crystal & system & functional & remark & in-plane stress along the cell's 4.89 Å edge (of the equally strained bulk crystal, positive if tensile) [GPa] & in-plane stress perpendicular to the cell's 4.89 Å edge (of the equally strained bulk crystal, positive if tensile) [GPa] & in-plane shear stress magnitude along the cell's 4.89 Å edge (of the equally strained bulk crystal) [GPa] \\
\hline
slab model of the orthorhombic Pca21 Hf$_{0.5}$Zr$_{0.5}$O$_{2}$ (101) surface (free-standing, 8 cation layers) & polar axis c, Hf and Zr in alternate planes, at -3% biaxial strain, bare, faces named by its polarization as cut & r²SCAN+rVV10 & not checked against measurements & -13.33 & -12.98 & 0.07 \\